DFT results

| crystal | space group | case | method | remark | result |
|---|---|---|---|---|---|
| homogeneous gas-phase protolytic reaction between BCl(OCH₃)₂ and CH₃OH producing B(OCH₃)₃ and HCl | - | - | PBE0-D3(BJ)//ωB97X-D3(BJ) | the same calculation in ωB97M-V missed its lab check on activation energies | Δ‡H at 298 K (singlet PES, referenced to separated reactants) 21.1 kJ mol⁻¹ |
| zinc oxide | P6₃mc | wurtzite structure, in tension along [10-11], other stresses relaxed | r²SCAN | - | transverse strain perpendicular to the loading direction and to [1̄21̄0] at 1% tensile strain -0.4 %; transverse strain perpendicular to the loading direction and to [1̄21̄0] at 2.5% tensile strain -1.1 %; transverse strain perpendicular to the loading direction and to [1̄21̄0] at 5% tensile strain -2.2 %; transverse strain perpendicular to the loading direction and to [1̄21̄0] at 7.5% tensile strain -3.4 %; transverse strain perpendicular to the loading direction and to [1̄21̄0] at 10% tensile strain -4.7 %; transverse strain perpendicular to the loading direction and to [1̄21̄0] at 12.5% tensile strain -6.1 % |
| O vacancy with added F near the Al₂SiO₅/GaN(0001) interface | - | 1.1 Å into the amorphous Al2SiO5 from interface 2, the N face, (000-1), of GaN against Al2SiO5 | HSE06 | one site in one model; a lower structure may be missing; not checked against measurements | binding energy of F in the p-type limit (E_F at the GaN VBM, free-atom reference, positive if bound) 3.55 eV; binding energy relative to an isolated F atom with the Fermi level at midgap of GaN (positive = bound) 5.15 eV |
| amorphous In-Ga-O with In:Ga = 1:2 | - | O atom (bonded to 1 In and 2 Ga; 3.16 Å from the defect) (the higher in coupling of 2 such) at interstitial H (charge +1; as a hydroxyl; nearest metals Ga at 2.5 Å, In at 2.9 Å, In at 2.9 Å, Ga at 3.0 Å and Ga at 3.2 Å) | LAK on r²SCAN geometries | such values missed their lab check; a learned potential made the glass; the structure isn't a minimum in HSE06 | C_Q (e²qQ/h) of ¹⁷O 4.72 MHz |
| Al–O bond cleavage by H₃PO₄ in the aluminum silicate cluster model Al(OH)₂(H₂O)-OSi(OH)₃ in aqueous solution | - | 3 further explicit waters, etchant at 1 mol/L, a path on which the metal first binds the new group | PBE0-D3(BJ)/SMD//B3LYP-D4 | this method missed its lab check; includes the metal's uptake of water; the metal may hold too few waters; forms with a further bridge, which can be much lower, were left out | G(first intermediate) − G(separated reactants) at 25 °C (intermediate with the bond intact and a new non-water group on the metal) -13.0 kJ mol⁻¹; ΔG(separated reactants → TS3) at 25 °C with 2 H transfers in TS3 -20.4 kJ mol⁻¹ |
| the gas-phase protolysis Pt(CH3)(cod)F + HF → Pt(cod)F2 + CH4 | - | cod: 1,5-cyclooctadiene | ωB97X-D3(BJ) | - | length of the newly formed Pt–F bond in the first product 1.94 Å; Mayer bond order of the first product's new platinum–fluorine bond 0.66; Hirshfeld charge of Pt in the first product 0.53 e; H-C distance (new bond, second product) 1.10 Å; Mayer bond order of the new H-C bond in the second product 1.00 |
| single Cs atom on free-standing ML 1T-HfSe₂ with a top-bottom Se vacancy pair at the shortest possible separation | - | - | rev-vdW-DF2 on r²SCAN+rVV10 geometries | the same calculation in r2SCAN+rVV10 missed its lab check; the empty opening is metastable | E_b at the lowest-energy site, relative to the free atom (positive = bound) 2.48 eV; energy at the top of the pass-through barrier, relative to the atom far from the sheet 0.30 eV; energy of the lowest-energy site referenced to the adatom on the pristine sheet 0.22 eV; transition-state energy of through-layer migration, adatom on the pristine layer as reference 2.99 eV |
| SiH₂Cl₂/NiSi₂(111) (Si termination, CO precoverage 7.8 nm⁻²) | - | 1.15 nm² cell | optB88-vdW//rev-vdW-DF2 | the same calculation in rev-vdW-DF2 missed its lab check on clean surfaces; the surface itself rearranges; the layer rearranges into a lower form than its reference; an adsorbed state may be short-lived; the layer has a lower arrangement that the search missed; the layer is metastable | adsorption energy E_ads (negative = bound) -0.58 eV; ΔE_ads relative to the clean surface (positive = weaker adsorption) -0.14 eV |
| NbN | P-6m2 | interstitial Pd | PBEsol on r²SCAN geometries | not checked against measurements | Pd defect formation energy (reference: elemental bulk Pd) 11.09 eV |
| clean anatase-TiO₂(101) | - | reaction TiCl4 → TiCl3* + Cl* (dissociative adsorption), 1.16 nm² cell | r²SCAN+rVV10 | charges from the smooth valence density | QTAIM charge on the reacting O atom at the transition state -1.16 e; QTAIM charge on the reacting Cl atom at the transition state -0.59 e |
| one bromine atom introduced into the amorphous Ta₂N structure | - | in one cell, at the most stable site, with nearby atoms Ta 2.61, Ta 2.63, Ta 2.71, Ta 2.75, Ta 2.76, N 2.89 Å away, without zero-point energy | RPBE on rescaled r²SCAN geometries | not checked against measurements; a cell of the glass isn't fully settled; a most stable site has a host atom moved to another place, and a lower one may have been missed; a learned potential made the glass | solution energy E_sol at the lowest-energy site (per atom, referenced to Br₂ gas) 0.60 eV |
| single Cs atom on suspended monolayer h-BN with a six-atom nanopore (one ring missing) | - | - | rev-vdW-DF2 on r²SCAN+rVV10 geometries | the same calculation in r2SCAN+rVV10 missed its lab check | E_b at the lowest-energy site, relative to the free atom (positive = bound) 2.90 eV; energy at the top of the pass-through barrier, relative to the atom far from the sheet -2.63 eV; energy of the lowest-energy site referenced to the adatom on the pristine sheet -2.60 eV; transition-state energy of through-layer migration, adatom on the pristine layer as reference -2.33 eV |
| zinc-blende cadmium sulfide | F4̄3m | Pt_Cd | HSE06 | - | highest stable defect charge state 1 e; lowest stable net charge -1 e |
| initially bare W(110), after adsorbing 1.2 I per nm² | - | reaction 1/2 I2(g) → I(surface), 0.85 nm² cell | r²SCAN+rVV10 | this method missed its lab check | ΔE_r averaged over coverage from 0 to this value -2.75 eV |
| amorphous In-Ga-Zn oxide (In:Ga:Zn = 1:3:6) | - | Ga atom (bonded to 4 O; 3.85 Å from the defect) at an O vacancy (charge +2; the missing O was bonded to 4 Zn; nearest metals Zn at 2.4 Å, Zn at 2.8 Å, Zn at 3.0 Å, Zn at 3.1 Å and Ga at 3.6 Å) | HSE06 on r²SCAN geometries | such values missed their lab check; a learned potential made the glass; includes a lasting rearrangement of the glass | C_Q(⁷¹Ga) 26.8 MHz |
| InP(100)-(2×2), ending in P dimers with one H each | - | recoil ejection of H from the surface, kick along the outward normal to the H atom, which has 1 H-P bond to the surface and is outermost, 1.39 nm² cell at 0 K | PBEsol on r²SCAN geometries | not checked against measurements | unrelaxed binding energy of H (cost of removal as a neutral atom, all atoms fixed) 3.40 eV |